Nb3In in Pm-3n, Ga substituting for Nb, 1 in 24 / r²SCAN (remark: doubtful) / ΔE_sub -0.4 eV
Hg8STe7 in Fmm2, vanadium on the mercury site (site 2 of 4), 1 in 16 / r2SCAN+rVV10 (remark: doubtful: it includes the strain energy of another functional's geometry) / ΔE_sub -0.1 eV
Ag2CuPS4 in I-4, As substituting for P, 1 in 4 / HSE (remark: doubtful: it includes the strain energy of another functional's geometry) / ΔE_sub 0.9 eV
Cu2HgSiSeTe3 in Cm, Cd substituting for Hg, 1 in 4 / SevenNet-0 (machine-learned potential) / ΔE_sub -0.6 eV
Ta4AuSiC2 in P-6m2, copper on the gold site (Cu_Au), 1 in 4 / GGA-PBEsol / ΔE_sub 0.8 eV
ScNi2P2 in P-3m1, zirconium on the scandium site (Zr_Sc), 1 in 6 / optPBE-vdW (remark: doubtful: it includes the strain energy of another functional's geometry) / ΔE_sub 0.0 eV
BaMg2Ga6 in Immm, potassium on the barium site (K_Ba), 1 in 4 / GGA-PBEsol / ΔE_sub 1.4 eV
Pt2CuAl in P4/mmm, gallium on the copper site (Ga_Cu), 1 in 8 / r²SCAN / ΔE_sub -0.5 eV